When a sheet of Ge3As2P (C2/m) (1 layer) is calculated with MACE-MPA-0+D3(BJ) (machine-learned potential), the cleavage energy Ecl is 0.6 J m-2.